Task: estimate the PBEsol result for the band of the antisymmetric Ir-N stretch of NH2 bonded to two Ir (2 modes per cell) at the reacting site after the step N2H4 → NH2* + NH2* (N2H4 dissociates at its N-N bond) on pristine Ir(111) slab (1.0 nm² cell) (remark: such values missed their lab check in r2SCAN+rVV10; the product may have lower forms).
Answer: harmonic wavenumber (intensity-weighted mean) 396 cm-1

Q: What does rev-vdW-DF2 give for the band of the O-H stretch of OH bonded to Si (one mode per cell) at the reacting site before the step O-SiH2I* + H2O → O-SiH2(OH)* + HI (earlier: SiH2I2 binds at O-H and loses I as HI) on α-cristobalite SiO2(101) slab bearing 4.9 single silanols (≡Si-OH) per square nanometer of surface (1.6 nm² cell) (remark: such values missed their lab check in r2SCAN+rVV10)?
A: The harmonic wavenumber is 3708 cm-1.

Task: estimate the r2SCAN+rVV10 result for a gain peak (mostly the antisymmetric C-H stretch of CH2 bonded to two C) in the infrared difference spectrum (after less before, reacting groups only, field normal to the surface, 20 cm-1 line width) of the step O-H* + Si(nPr)Cl3 → O-Si(nPr)Cl2* + HCl on hydroxylated α-Al2O3(0001) slab bearing 15.3 bridging OH per square nanometer of surface (1.4 nm² cell) (remark: such values missed their lab check in r2SCAN+rVV10; the product may have lower forms).
Answer: harmonic wavenumber 3085 cm-1

Q: What does PBEsol give for the band of the skeletal bend at N bonded to two C, Ge and Hf (mixed with the skeletal bend at Ge bonded to three Ge and N; skeletal bend at CH2 bonded to C and N; the 3rd highest in wavenumber of 3 such; one mode per cell) at the reacting site after the step Hf(NEtMe)4 → Hf(NEtMe)3* + NEtMe* on bare Ge(100), with buckled dimers (p(2×2)) (1.3 nm² cell) (remark: another conformer than in r2SCAN+rVV10; the product may have lower forms)?
A: The harmonic wavenumber is 382 cm-1.

Q: What does PBEsol give for the band of the scissor of NH2 bonded to Si (4 modes per cell) at the reacting site before the step N-H* + SiMe3(NMe2) → N-SiMe3* + HNMe2 on a-Si3N4 surface model with NH2 and NH terminations (areal densities of 4.3 and 4.3 nm⁻², respectively) (1.2 nm² cell) (remark: such values missed their lab check in r2SCAN+rVV10; one small patch, and a learned potential made the glass)?
A: The harmonic wavenumber (intensity-weighted mean) is 1481 cm-1.

Task: estimate the r2SCAN result for a calcium vacancy adjacent to hydrogen at an interstitial site in cubic CaF2 (charge -1, C2v symmetry, local vibrational mode: the highest of 4, a bend or wag of H across its bonds to F and F).
Answer: harmonic wavenumber 1421 cm-1, harmonic wavenumber (72-site cell, one k-point) 1414 cm-1 and harmonic wavenumber (D in place of the defect's H) 1025 cm-1

Q: What does r2SCAN give for tungsten-site molybdenum adjacent to hydrogen at an interstitial site in 2H-WS2 (space group P6_3/mmc, no. 194) (2H polytype, at the measured lattice, charge +1, Cs symmetry, local vibrational mode: the 2nd highest of 5)?
A: The harmonic wavenumber is 1584 cm-1 and the harmonic wavenumber (D in place of the defect's H) is 1123 cm-1.

Q: What does rev-vdW-DF2 give for the band of the symmetric Zr-O stretch of OH bonded to Hf and two Zr (one mode per cell) at the reacting site after the step O-H* + HfCl4 → O-HfCl3* + HCl on hydroxylated m-ZrO2(001) with 7.5 bridging OH/nm² (1.1 nm² cell) (remark: such values missed their lab check in r2SCAN+rVV10; the product may have lower forms; less sure, as it couples to atoms that were held)?
A: The harmonic wavenumber is 399 cm-1.

Q: What does rev-vdW-DF2 give for the band of the bend of OH bonded to two Hf (the 4th highest in wavenumber of 4 such; one mode per cell) at the reacting site after the step O-H* + SiH3(NSi2H6) → O-SiH3* + disilazane on hydroxylated monoclinic HfO2(-111), with 2.3 terminal OH and 2.3 bridging OH per nm² (1.3 nm² cell) (remark: such values missed their lab check in r2SCAN+rVV10; the product may have lower forms)?
A: The harmonic wavenumber is 674 cm-1.

Task: estimate the HSE06 at r2SCAN's lattice result for Cl on Se's site next to N on Se's site in zinc-blende ZnSe (space group F-43m) (charge 0, Cs symmetry, local vibrational mode: the highest of 4, mainly a stretch of Zn-N).
Answer: harmonic wavenumber (64-site cell, one k-point) 601 cm-1

Task: estimate the r2SCAN+rVV10 result for the band of the symmetric C-H stretch of CH3 bonded to C (mixed with the antisymmetric C-H stretch of CH3 bonded to O; 2 modes per cell) at the reacting site after the step Si-H* + Hf(MeCp)2Me(OMe) → Si-Hf(MeCp)2(OMe)* + CH4 on H-terminated Si(100)-(2×1) (one H per dimer atom) (1.2 nm² cell) (remark: the product may have lower forms).
Answer: harmonic wavenumber (intensity-weighted mean) 3014 cm-1, anharmonic wavenumber (Morse estimate) 2883 cm-1 and harmonic wavenumber with D in place of H 2168 cm-1

Q: What does PBEsol at r2SCAN's lattice give for gallium-site calcium adjacent to gallium-site silicon in beta-Ga2O3 (charge 0, at a 6-fold site of Ga and a 4-fold site of Ga, C1 symmetry, local vibrational mode: the highest of 4, mainly a stretch of O-Si) (remark: its lab check passed, but had no case like this)?
A: The harmonic wavenumber is 958 cm-1.

Task: estimate the r2SCAN result for indium-site silicon adjacent to an indium vacancy in InP (charge -1, C1 symmetry, local vibrational mode: the 2nd highest of 7) (remark: a nearby empty level may soften the modes too much).
Answer: harmonic wavenumber 396 cm-1, harmonic wavenumber (64-site cell, one k-point) 398 cm-1 and harmonic wavenumber (³⁰Si in place of ²⁸Si at the defect's Si) 389 cm-1

Task: estimate the r2SCAN result for the carbon self-interstitial adjacent to oxygen at an interstitial site in 4H-SiC (4H polytype, charge -2, C1 symmetry, further mode above the host's phonon bands: the only one, largest on a C with 4 Si as neighbours).
Answer: harmonic wavenumber 1051 cm-1

Q: What does PBEsol at r2SCAN's lattice give for B on Ga's site next to interstitial F in wurtzite GaN (space group P63mc) (charge -1, C3v symmetry, local vibrational mode: the 3rd highest of 7, mostly of atoms other than the defect's F and B, 2-fold degenerate)?
A: The harmonic wavenumber is 768 cm-1.

Q: What does r2SCAN+rVV10 give for the band of the symmetric Mo-O stretch of O bonded to C and two Mo (mixed with the symmetric Mo-C stretch of C bonded to three Mo, O and W; one mode per cell) at the reacting site after the step W(CO)6 → W(CO)5* + CO* on pristine Mo(110) slab (1.1 nm² cell) (remark: such values missed their lab check in r2SCAN+rVV10; the product may have lower forms)?
A: The harmonic wavenumber is 400 cm-1.